Calculated properties

At the r²SCAN-D4//rev-vdW-DF2 level, solid In2(C4H7O3)2(Me)4 (C4H7O3 has SMILES COC(=O)C(C)[O-]) (molecular crystal, space group P1, 1 formula unit per primitive cell) (remark: the same calculation in rev-vdW-DF2 missed its lab check on differences between like compounds; melting and decomposition are ignored; this method overstates metal-organics' vapor pressures, on average over tenfold; a very soft mode may overstate the entropy and pressure) shows a log10 of the vapor pressure in Pa (25 °C) of 0.7, a log10 of the vapor pressure in Pa (75 °C) of 3.5, a log10 of the vapor pressure in Pa (125 °C) of 5.5 and a sublimation temperature at a vapor pressure of 1 Torr of 321 K.
According to r²SCAN+rVV10//rev-vdW-DF2, FeRu2(CO)12 (solid) (molecular crystal, space group Aea2, 4 formula units per primitive cell) (remark: the same calculation in rev-vdW-DF2 missed its lab check on differences between like compounds; melting and decomposition are ignored; a very soft mode may overstate the entropy and pressure) has a log10 of the vapor pressure in Pa (0 °C) of -3.6, a log10 of the vapor pressure in Pa (25 °C) of -1.7, a log10 of the vapor pressure in Pa (50 °C) of -0.1, a log10 of the vapor pressure in Pa (100 °C) of 2.4 and a sublimation temperature at a vapor pressure of 1 Torr of 367 K.
At the r²SCAN+rVV10//rev-vdW-DF2 level, solid Zr(C13H14)(OMe)(Me) (C13H14 has SMILES CC(C)(c1ccc[cH-]1)c1ccc[cH-]1) (molecular crystal, space group P21/c, 4 formula units per primitive cell) (remark: the same calculation in rev-vdW-DF2 missed its lab check on differences between like compounds; melting and decomposition are ignored) shows a log10 of the vapor pressure in Pa (25 °C) of -2.6, a log10 of the vapor pressure in Pa (50 °C) of -1.1, a log10 of the vapor pressure in Pa (100 °C) of 1.3, a log10 of the vapor pressure in Pa (150 °C) of 3.1 and a sublimation temperature at a vapor pressure of 1 Torr of 394 K.
At the rev-vdW-DF2 level, solid W(C9H14N2)(CO)5 (C9H14N2 has SMILES C=CCN1[C-]=[N+](CC=C)CC1) (crystalline molecular solid, P21/c symmetry, primitive-cell Z = 4) (remark: this method missed its lab check on differences between like compounds; melting and decomposition are ignored; this method overstates metal-organics' vapor pressures, on average over tenfold; this functional's sublimation energies depend on the pseudopotentials) shows a log10 of the vapor pressure in Pa (25 °C) of -3.2, a log10 of the vapor pressure in Pa (75 °C) of 0.0, a log10 of the vapor pressure in Pa (125 °C) of 2.3, a log10 of the vapor pressure in Pa (175 °C) of 4.1 and a sublimation temperature at a vapor pressure of 1 Torr of 393 K.
At the r²SCAN-D4//rev-vdW-DF2 level, solid C8H18S2Te (SMILES CC(C)(C)S[Te]SC(C)(C)C) (crystalline molecular solid, C2/c symmetry, primitive-cell Z = 2) (remark: the same calculation in rev-vdW-DF2 missed its lab check on differences between like compounds; melting and decomposition are ignored) shows a log10 of the vapor pressure in Pa (25 °C) of 1.5, a log10 of the vapor pressure in Pa (50 °C) of 2.7, a log10 of the vapor pressure in Pa (100 °C) of 4.5, a log10 of the vapor pressure in Pa (150 °C) of 5.9 and a sublimation temperature at a vapor pressure of 1 Torr of 311 K.
According to r²SCAN-D4//rev-vdW-DF2, solid Cu2(C9H19N2O)2 (C9H19N2O has SMILES CCOC(=NC(C)C)[N-]C(C)C) (crystalline molecular solid, P21/c symmetry, primitive-cell Z = 2) (remark: the same calculation in rev-vdW-DF2 missed its lab check on differences between like compounds; melting and decomposition are ignored; this method overstates metal-organics' vapor pressures, on average over tenfold; a very soft mode may overstate the entropy and pressure) has a log10 of the vapor pressure in Pa (100 °C) of 1.2.
According to r²SCAN+rVV10//rev-vdW-DF2, solid La2(OtBu)2(C5H5)4 (hypothetical molecular crystal built by substitution into the Er analogue's structure, P21/c, 2 f.u. per primitive cell) (remark: the same calculation in rev-vdW-DF2 missed its lab check on differences between like compounds; melting and decomposition are ignored; a very soft mode may overstate the entropy and pressure) has a log10 of the vapor pressure in Pa (25 °C) of -11.9, a log10 of the vapor pressure in Pa (200 °C) of -0.7, a log10 of the vapor pressure in Pa (250 °C) of 1.1, a log10 of the vapor pressure in Pa (300 °C) of 2.6 and a sublimation temperature at a vapor pressure of 1 Torr of 556 K.
According to r²SCAN-D4//rev-vdW-DF2, solid Pt(C8H8F6NO2)2 (C8H8F6NO2 has SMILES COCCN=C(C=C([O-])C(F)(F)F)C(F)(F)F) (disordered molecular solid treated as ordered, P-1 symmetry, primitive cell of 2 formula units, packing assumed from the corresponding palladium compound) (remark: the same calculation in rev-vdW-DF2 missed its lab check on differences between like compounds; melting and decomposition are ignored; this method overstates metal-organics' vapor pressures, on average over tenfold) has a log10 of the vapor pressure in Pa (25 °C) of -3.4, a log10 of the vapor pressure in Pa (75 °C) of -0.1, a log10 of the vapor pressure in Pa (125 °C) of 2.3, a log10 of the vapor pressure in Pa (175 °C) of 4.2 and a sublimation temperature at a vapor pressure of 1 Torr of 394 K.
According to r²SCAN+rVV10//rev-vdW-DF2, solid C3H6AsN (SMILES C[As](C)C#N) (crystalline molecular solid, P-1 symmetry, primitive-cell Z = 2) (remark: the same calculation in rev-vdW-DF2 missed its lab check on differences between like compounds; melting and decomposition are ignored; the crystal's vibrations may need more k-points) has a log10 of the vapor pressure in Pa (-25 °C) of -0.2, a log10 of the vapor pressure in Pa (25 °C) of 2.3, a log10 of the vapor pressure in Pa (75 °C) of 4.0 and a sublimation temperature at a vapor pressure of 1 Torr of 295 K.
According to r²SCAN+rVV10//rev-vdW-DF2, solid Tl(acac) (molecular crystal, space group Iba2, 4 formula units per primitive cell) (remark: the same calculation in rev-vdW-DF2 missed its lab check on differences between like compounds; melting and decomposition are ignored; the molecule's bonding changes as it leaves the crystal) has a log10 of the vapor pressure in Pa (25 °C) of -4.5, a log10 of the vapor pressure in Pa (75 °C) of -1.7, a log10 of the vapor pressure in Pa (125 °C) of 0.4, a log10 of the vapor pressure in Pa (175 °C) of 2.0 and a sublimation temperature at a vapor pressure of 1 Torr of 452 K.
According to r²SCAN+rVV10//rev-vdW-DF2, solid Co(C9H15O2)3 (C9H15O2 has SMILES CCCCC(C(C)=O)=C(C)[O-]) (molecular crystal, space group P-1, 2 formula units per primitive cell) (remark: the same calculation in rev-vdW-DF2 missed its lab check on differences between like compounds; melting and decomposition are ignored; a very soft mode may overstate the entropy and pressure) has a log10 of the vapor pressure in Pa (200 °C) of -1.1 and a log10 of the vapor pressure in Pa (250 °C) of 1.1.